DFT results

## Sr₂ScRuO₆ (R3̄)
PBE results
D_calc: 5.327 g/cm3
mean nearest-neighbour distance: 2.101 Å
cell length a: 5.707 Å
unit-cell edge length c: 13.83 Å
average Sc-site bond length (6 nearest neighbors): 2.094 Å